[DFT-r2SCAN] tetragonal Al3ZnFe2 [P4/mmm, No. 123]: lightness (L*) = 77, a* value = 3, yellowness (b*) = 5, metric chroma C*ab = 5
[DFT-r2SCAN] hexagonal GaCu5 [P-62m, No. 189]: lightness (L*) = 90, a* value = 2, yellowness (b*) = 13, metric chroma C*ab = 13
[DFT-r2SCAN] cubic Al3FeCa [Pm-3m, No. 221]: lightness (L*) = 73, a* value = -1, yellowness (b*) = -4, metric chroma C*ab = 4
[DFT-r2SCAN] trigonal Rh2CrO6 [P-31m, No. 162]: lightness (L*) = 61, a* value = -4, yellowness (b*) = 0.00, metric chroma C*ab = 4
[DFT-r2SCAN] tetragonal AlWGe [I4mm, No. 107]: lightness (L*) = 69, a* value = 1, yellowness (b*) = -7, metric chroma C*ab = 7
[DFT-r2SCAN] monoclinic SnRhCa2Ge [C2/m, No. 12]: lightness (L*) = 74, a* value = 2, yellowness (b*) = 3, metric chroma C*ab = 3
[DFT-r2SCAN] orthorhombic ZnRu5Y6 [Cmmm, No. 65]: lightness (L*) = 74, a* value = 4, yellowness (b*) = 10, metric chroma C*ab = 11
[DFT-r2SCAN] orthorhombic Ga2Ca3Si2 [Immm, No. 71]: lightness (L*) = 71, a* value = -1, yellowness (b*) = -2, metric chroma C*ab = 2
[DFT-r2SCAN] hexagonal Ru4NiP3 [P63mc, No. 186]: lightness (L*) = 75, a* value = 0.00, yellowness (b*) = 0.00, metric chroma C*ab = 0.00
[DFT-r2SCAN] tetragonal Ga4Ni5V [P4/mmm, No. 123]: lightness (L*) = 74, a* value = 5, yellowness (b*) = 2, metric chroma C*ab = 5
[DFT-r2SCAN] orthorhombic PtLu2Si [Amm2, No. 38]: lightness (L*) = 78, a* value = 0.00, yellowness (b*) = 1, metric chroma C*ab = 1
[DFT-r2SCAN] rhombohedral Zr3HfN4 [R-3m, No. 166]: lightness (L*) = 97, a* value = -2, yellowness (b*) = 7, metric chroma C*ab = 7
[DFT-r2SCAN] MgZrAgIn [Pmmm]: lightness (L*) = 72, a* value = 0.00, yellowness (b*) = 7, metric chroma C*ab = 7
[DFT-r2SCAN] monoclinic Rh2La3Si4 [C2/m, No. 12]: lightness (L*) = 72, a* value = 2, yellowness (b*) = -3, metric chroma C*ab = 4
[DFT-r2SCAN] orthorhombic Al5NbHf6 [Cmmm, No. 65]: lightness (L*) = 79, a* value = 2, yellowness (b*) = 0.00, metric chroma C*ab = 2
[DFT-r2SCAN] tetragonal AlCo2Sc3 [P4/mmm, No. 123]: lightness (L*) = 75, a* value = -2, yellowness (b*) = -4, metric chroma C*ab = 5
[DFT-r2SCAN] orthorhombic Ir5Ca2B4 [Fmmm, No. 69]: lightness (L*) = 74, a* value = -3, yellowness (b*) = 1, metric chroma C*ab = 4
[DFT-r2SCAN] monoclinic Rh3NiB2 [C2/m, No. 12]: lightness (L*) = 79, a* value = 1, yellowness (b*) = 8, metric chroma C*ab = 8
[DFT-r2SCAN] Ag8Zn3In2 [P2/m]: lightness (L*) = 91, a* value = 0.00, yellowness (b*) = 1, metric chroma C*ab = 1
[DFT-r2SCAN] tetragonal Ru5Zr4Hf [P4/mmm, No. 123]: lightness (L*) = 76, a* value = 2, yellowness (b*) = 2, metric chroma C*ab = 3
[DFT-r2SCAN] Pt3Zn2Ga [Cmmm]: lightness (L*) = 76, a* value = 4, yellowness (b*) = 7, metric chroma C*ab = 8
[DFT-r2SCAN] tetragonal NbTiSi2As2 [P4mm, No. 99]: lightness (L*) = 76, a* value = 0.00, yellowness (b*) = -3, metric chroma C*ab = 3
[DFT-r2SCAN] tetragonal Zn5Ag4Pt [P4/mmm, No. 123]: lightness (L*) = 85, a* value = 3, yellowness (b*) = 7, metric chroma C*ab = 7
[DFT-r2SCAN] La2Mg4IrPd [Amm2]: lightness (L*) = 79, a* value = -1, yellowness (b*) = 3, metric chroma C*ab = 3